DFT results

We ran harmonic transition-state theory on r2SCAN+rVV10//rev-vdW-DF2 on the surface reaction Pt(C2H5)F5* + H* ⟶ PtF5* + C2H6* on the Pt(111) slab (remark: the same calculation in rev-vdW-DF2 missed its lab check on barriers; only an estimate, as no saddle converged) and found that its lg(kf/s⁻¹) at 200 °C, site-normalised, unit coverages is -6.8, its lg(kf/s⁻¹) at 300 °C, site-normalised, unit coverages is -3.2, its lg(kf/s⁻¹) at 400 °C, site-normalised, unit coverages is -0.6 and its lg(k_rev/s⁻¹) at 300 °C, site-normalised, unit coverages is -0.2.
When the splitting of surface-bound CH3CH2OH into surface-bound CH2CH2OH and H on the rhodium (111) surface already carrying 1.9 cyclopentadienyl ligands per square nanometer (1.57 nm² cell) is calculated with harmonic transition-state theory on r2SCAN+rVV10//rev-vdW-DF2 (remark: the same calculation in rev-vdW-DF2 missed its lab check on clean surfaces' barriers; the slab's lower magnetic state isn't used), the log10 of the rate constant of the forward reaction in s⁻¹ at 200 °C is 6.5, the log10 of the rate constant of the forward reaction in s⁻¹ at 300 °C is 7.5, the log10 of the rate constant of the forward reaction in s⁻¹ at 400 °C is 8.2 and the lg(k_rev/s⁻¹) at 300 °C, site-normalised, unit coverages is 6.4.
We ran harmonic transition-state theory on RPBE//rev-vdW-DF2 on the surface reaction Si2H6(ads) + F(ads) → SiH3SiH2(ads) + HF(ads) on Mo(321) bearing 10.8 preadsorbed F per nm² (1.11 nm² cell) (remark: an adsorbate has partly split; an adsorbed state may be short-lived; it may split as it lands; the barrier may be far too high, as the path may not begin at the reactant's lowest pose) and found that its lg(kf/s⁻¹) at 200 °C, site-normalised, unit coverages is -1.7, its lg(kf/s⁻¹) at 300 °C, site-normalised, unit coverages is 1.4 and its lg(kf/s⁻¹) at 400 °C, site-normalised, unit coverages is 3.5.
When the reaction Hf(N(CH3)2)Cp(NH)* + H* → HfCp(NH)* + HN(CH3)2* on Hf/N-terminated HfN(100) is calculated with harmonic transition-state theory on RPBE//rev-vdW-DF2 (remark: a lower minimum lies just before the saddle), the lg(kf/s⁻¹) at 200 °C, site-normalised, unit coverages is -6.5, the lg(kf/s⁻¹) at 300 °C, site-normalised, unit coverages is -3.0 and the lg(kf/s⁻¹) at 400 °C, site-normalised, unit coverages is -0.5.
When the Zr(CH3)2* → Zr(CH2)(CH3)* + H* step on ZrSi2(021) with Si termination and axes c < a < b is calculated with harmonic transition-state theory on RPBE//rev-vdW-DF2, the log10 of the rate constant of the forward reaction in s⁻¹ at 200 °C is 4.3, the log10 of the rate constant of the forward reaction in s⁻¹ at 300 °C is 5.6, the log10 of the rate constant of the forward reaction in s⁻¹ at 400 °C is 6.6 and the lg(k_rev/s⁻¹) at 300 °C, site-normalised, unit coverages is 0.1.
We ran harmonic transition-state theory on RPBE//rev-vdW-DF2 on the reaction CH3OH* → CH3* + OH* on Ir(111) precovered with 2.5 Me-amd per nm² (1.61 nm² cell, Me-amd: N,N'-dimethylacetamidinate) (remark: a lower path, on which other bonds change too, may exist) and found that its log10 of the rate constant of the forward reaction in s⁻¹ at 200 °C is -13.3, its log10 of the rate constant of the forward reaction in s⁻¹ at 300 °C is -8.9, its log10 of the rate constant of the forward reaction in s⁻¹ at 400 °C is -5.7, its lg(k_rev/s⁻¹) at 300 °C, site-normalised, unit coverages is -6.0 and its log10 of the probability of reaction per impinging gas molecule at 300 °C, provided the layer does not block it is -23.1.
When the reaction CHCO* → CH* + CO* on Al/Ru-terminated RuAl(110) is calculated with harmonic transition-state theory on r2SCAN+rVV10//rev-vdW-DF2 (remark: the same calculation in rev-vdW-DF2 missed its lab check on barriers; the slab's lower magnetic state isn't used), the log10 of the rate constant of the forward reaction in s⁻¹ at 200 °C is 8.9, the log10 of the rate constant of the forward reaction in s⁻¹ at 300 °C is 9.7, the log10 of the rate constant of the forward reaction in s⁻¹ at 400 °C is 10.3 and the lg(k_rev/s⁻¹) at 300 °C, site-normalised, unit coverages is -3.4.
When the AlI3* + CuI* → AlI4* + Cu* step on the (001) facet of the η2 phase of CuAl with Al/Cu termination, Miller indices referred to axes b < c < a is calculated with harmonic transition-state theory on rev-vdW-DF2 (remark: this method missed its lab check on barriers; only an estimate, as no saddle converged; further bonds break past the saddle), the lg(kf/s⁻¹) at 200 °C, site-normalised, unit coverages is 2.1, the lg(kf/s⁻¹) at 300 °C, site-normalised, unit coverages is 4.0, the lg(kf/s⁻¹) at 400 °C, site-normalised, unit coverages is 5.3 and the lg(k_rev/s⁻¹) at 300 °C, site-normalised, unit coverages is 7.2.
When the decomposition of SiClI2* into SiI2* and Cl* over the Mo/Si-terminated (110) facet of MoSi2 in its tetragonal phase is calculated with harmonic transition-state theory on r2SCAN+rVV10//rev-vdW-DF2 (remark: the same calculation in rev-vdW-DF2 missed its lab check on barriers), the log10 of the rate constant of the forward reaction in s⁻¹ at 200 °C is 6.4, the log10 of the rate constant of the forward reaction in s⁻¹ at 300 °C is 7.4, the log10 of the rate constant of the forward reaction in s⁻¹ at 400 °C is 8.2 and the lg(k_rev/s⁻¹) at 300 °C, site-normalised, unit coverages is 8.0.
When loss of N(CH3)2 from Al(N(CH3)2)2(EtCp)* to give Al(N(CH3)2)(EtCp)* and N(CH3)2* on the mixed Al/Ir termination of IrAl(110) is calculated with harmonic transition-state theory on r2SCAN+rVV10//rev-vdW-DF2 (remark: the same calculation in rev-vdW-DF2 missed its lab check on barriers; an adsorbate's ring lies on the surface, and has nearly left its metal), the log10 of the rate constant of the forward reaction in s⁻¹ at 200 °C is 1.3, the log10 of the rate constant of the forward reaction in s⁻¹ at 300 °C is 3.4, the log10 of the rate constant of the forward reaction in s⁻¹ at 400 °C is 4.9 and the lg(k_rev/s⁻¹) at 300 °C, site-normalised, unit coverages is 2.5.
When the reaction Ru(cyclo[CH2CHCHCHCHCH])(cymene)* → Ru(cymene)* + cyclo[CH2CHCHCHCHCH]* on Ru(0001) (cymene: p-cymene) is calculated with harmonic transition-state theory on rev-vdW-DF2 (remark: this method missed its lab check on barriers; an adsorbate's ring lies on the surface, and has nearly left its metal; the barrier may be far too high, as the path may not begin at the reactant's lowest pose; no saddle, as the path falls straight to the products), the log10 of the rate constant of the forward reaction in s⁻¹ at 200 °C is 1.7, the log10 of the rate constant of the forward reaction in s⁻¹ at 300 °C is 3.8 and the log10 of the rate constant of the forward reaction in s⁻¹ at 400 °C is 5.2.
When the reaction SiH2I2* → SiHI2* + H* on Si-terminated CoSi2(111) precovered with 3.4 (EtCp) per nm² (1.49 nm² cell) is calculated with harmonic transition-state theory on r2SCAN+rVV10//rev-vdW-DF2 (remark: the same calculation in rev-vdW-DF2 missed its lab check on clean surfaces' barriers; the layer has a lower arrangement that the search missed; the barrier may be too low, as DFT didn't follow the whole path), the log10 of the rate constant of the forward reaction in s⁻¹ at 200 °C is -6.2, the log10 of the rate constant of the forward reaction in s⁻¹ at 300 °C is -2.9, the log10 of the rate constant of the forward reaction in s⁻¹ at 400 °C is -0.5 and the log10 of the probability of reaction per impinging gas molecule at 300 °C, provided the layer does not block it is -15.9.
We ran harmonic transition-state theory on r2SCAN+rVV10//rev-vdW-DF2 on Co(CH2CHCH2)(CO)3(ad) → Co(CH2CHCH)(CO)3(ad) + H(ad) on Co/Si-terminated CoSi(100) precovered with 20.5 × 10¹⁴ Co atoms/cm² (1.56 nm² cell) (remark: the same calculation in rev-vdW-DF2 missed its lab check on clean surfaces' barriers; the energy of spin polarization is rev-vdW-DF2's; an adsorbed state may be short-lived; it may split as it lands; DFT didn't follow the whole path; the slab's lower magnetic state isn't used; may be too fast, as any rise to the separated fragments isn't counted) and found that its log10 of the rate constant of the forward reaction in s⁻¹ at 200 °C is 5.3, its log10 of the rate constant of the forward reaction in s⁻¹ at 300 °C is 6.7 and its log10 of the rate constant of the forward reaction in s⁻¹ at 400 °C is 7.7.
When Br loss from NbBr5* to give NbBr4* and Br* on the Si-terminated (10-12) facet of NbSi2 already carrying 16.9 Nb adatoms per nm² (1.53 nm² cell) is calculated with harmonic transition-state theory on optB88-vdW//rev-vdW-DF2 (remark: the same calculation in rev-vdW-DF2 missed its lab check on clean surfaces' barriers; the surface itself rearranges; a bond is so stretched that an adsorbate may be little more than its pieces; the layer rearranges into a lower form than its reference; an adsorbed state may be short-lived; it may split as it lands; counts from the reactant's rearranged layer; the layer is metastable; only an estimate, as no saddle converged; may be too fast, as any rise to the separated fragments isn't counted), the log10 of the rate constant of the forward reaction in s⁻¹ at 200 °C is 12.1, the log10 of the rate constant of the forward reaction in s⁻¹ at 300 °C is 12.1 and the log10 of the rate constant of the forward reaction in s⁻¹ at 400 °C is 12.2.
When the reaction CH3CH(CH3)NH2* → CH3CH(CH3)NH* + H* on Al/Cu-terminated θ-CuAl2(101) is calculated with harmonic transition-state theory on RPBE//rev-vdW-DF2, the log10 of the rate constant of the forward reaction in s⁻¹ at 200 °C is 2.8, the log10 of the rate constant of the forward reaction in s⁻¹ at 300 °C is 4.6, the log10 of the rate constant of the forward reaction in s⁻¹ at 400 °C is 5.9, the lg(k_rev/s⁻¹) at 300 °C, site-normalised, unit coverages is 2.6 and the log10 of the reactive sticking probability at 300 °C is -8.5.
We ran harmonic transition-state theory on r2SCAN+rVV10//rev-vdW-DF2 on the reaction Ni(CH2CHCH2)(Cp)* → Ni(CH2CHCH2)* + (Cp)* on Al-terminated NiAl(100) (remark: the same calculation in rev-vdW-DF2 missed its lab check on barriers) and found that its log10 of the rate constant of the forward reaction in s⁻¹ at 200 °C is 10.4, its log10 of the rate constant of the forward reaction in s⁻¹ at 300 °C is 10.9, its log10 of the rate constant of the forward reaction in s⁻¹ at 400 °C is 11.2, its lg(k_rev/s⁻¹) at 300 °C, site-normalised, unit coverages is 0.2 and its log10 of the reactive sticking probability at 300 °C is 0.0.
We ran harmonic transition-state theory on optB88-vdW//rev-vdW-DF2 on the reaction Ti(CH3)(Cp)* → Ti(CH3)* + (Cp)* on Si/Ti-terminated C54-TiSi2(131) (axes a < b < c) (remark: the same calculation in rev-vdW-DF2 missed its lab check on barriers; the saddle has no imaginary mode on a rigid slab; the surface itself rearranges; the barrier may be too low, as DFT didn't follow the whole path; a much lower path may exist; DFT didn't follow the whole path) and found that its log10 of the rate constant of the forward reaction in s⁻¹ at 200 °C is -5.6, its log10 of the rate constant of the forward reaction in s⁻¹ at 300 °C is -2.4, its log10 of the rate constant of the forward reaction in s⁻¹ at 400 °C is -0.1 and its lg(k_rev/s⁻¹) at 300 °C, site-normalised, unit coverages is 4.9.
When the reaction SiO* → O* + Si* on Si-terminated Mo3Si(110) precovered with 17.7 Si per nm² (1.35 nm² cell) is calculated with harmonic transition-state theory on RPBE//rev-vdW-DF2 (remark: the surface itself rearranges; the barrier may be too high, as the path starts above the reactants' lowest state; the search may have missed a lower arrangement of the layer), the log10 of the rate constant of the forward reaction in s⁻¹ at 200 °C is 1.7, the log10 of the rate constant of the forward reaction in s⁻¹ at 300 °C is 3.7, the log10 of the rate constant of the forward reaction in s⁻¹ at 400 °C is 5.0 and the lg(k_rev/s⁻¹) at 300 °C, site-normalised, unit coverages is 1.8.
When the surface reaction Si3H8* → SiH3SiH2SiH2* + H* on the (110) face of CsCl-type RuSi with mixed Ru–Si termination and 2.1 preadsorbed C(CH2)3 per nm² (0.97 nm² cell, tmm: trimethylenemethane) is calculated with harmonic transition-state theory on RPBE//rev-vdW-DF2 (remark: an adsorbate has partly split; it may split as it lands), the log10 of the rate constant of the forward reaction in s⁻¹ at 200 °C is -1.1, the log10 of the rate constant of the forward reaction in s⁻¹ at 300 °C is 1.3 and the log10 of the rate constant of the forward reaction in s⁻¹ at 400 °C is 3.0.
When SiCl2OH* → SiClOH* + Cl* on the Si-terminated Mo5Si3(110) surface is calculated with harmonic transition-state theory on optB88-vdW//rev-vdW-DF2 (remark: the same calculation in rev-vdW-DF2 missed its lab check on barriers), the log10 of the rate constant of the forward reaction in s⁻¹ at 200 °C is 7.5, the log10 of the rate constant of the forward reaction in s⁻¹ at 300 °C is 8.5, the log10 of the rate constant of the forward reaction in s⁻¹ at 400 °C is 9.2 and the lg(k_rev/s⁻¹) at 300 °C, site-normalised, unit coverages is 3.8.
We ran harmonic transition-state theory on r2SCAN+rVV10//rev-vdW-DF2 on bond scission in adsorbed SiCl3N(CH3)2 yielding SiCl2N(CH3)2* + Cl* on the Ni/Si termination of NiSi(010) (Miller indices for b < a < c) (remark: the same calculation in rev-vdW-DF2 missed its lab check on barriers) and found that its log10 of the rate constant of the forward reaction in s⁻¹ at 200 °C is 10.4, its log10 of the rate constant of the forward reaction in s⁻¹ at 300 °C is 10.5, its log10 of the rate constant of the forward reaction in s⁻¹ at 400 °C is 10.6, its lg(k_rev/s⁻¹) at 300 °C, site-normalised, unit coverages is -2.6 and its log10 of the reactive sticking probability at 300 °C is -0.6.
When the reaction ScCp3* → ScCp2* + (Cp)* on Al/Sc-terminated Al3Sc(111) precovered with 15.3 Al per nm² (2.03 nm² cell) is calculated with harmonic transition-state theory on r2SCAN+rVV10//rev-vdW-DF2 (remark: the same calculation in rev-vdW-DF2 missed its lab check on clean surfaces' barriers; the surface itself rearranges; the layer rearranges into a higher form than its reference, and a lower one may exist; only an estimate, as no saddle converged; may be too fast, as any rise to the separated fragments isn't counted), the log10 of the rate constant of the forward reaction in s⁻¹ at 200 °C is 5.9, the log10 of the rate constant of the forward reaction in s⁻¹ at 300 °C is 7.0, the log10 of the rate constant of the forward reaction in s⁻¹ at 400 °C is 7.7 and the log10 of the reactive sticking probability at 300 °C is -2.3.
When the reaction IrCl(CO)3* + Si* → Ir(CO)3* + SiCl* on Si-terminated IrSi(011) (axes b < a < c) precovered with 7.6 Si per nm² (1.57 nm² cell) is calculated with harmonic transition-state theory on optB88-vdW//rev-vdW-DF2 (remark: the same calculation in rev-vdW-DF2 missed its lab check on clean surfaces' barriers; an adsorbed state may be short-lived; it may split as it lands; the path may rise further; only an estimate, as no saddle converged; may be too fast, as any rise to the separated fragments isn't counted), the lg(kf/s⁻¹) at 200 °C, site-normalised, unit coverages is 3.8, the lg(kf/s⁻¹) at 300 °C, site-normalised, unit coverages is 5.3 and the lg(kf/s⁻¹) at 400 °C, site-normalised, unit coverages is 6.4.